rev-vdW-DF2 run on Ni(111) with adsorbed OH finished: shortest bond from adsorbate O to surface Ni = 1.96 Å, O-H bond length within the adsorbate = 0.97 Å